First-principles data

Formula; System; Theory; Density of states N(E) averaged over approximately E_F ± 0.4 eV [states/eV per atom]
Cr3Si-type RhNb3; Au replacing Rh (Au(Rh)), Au doping level: 12.5%; DFT-PBEsol; 0.958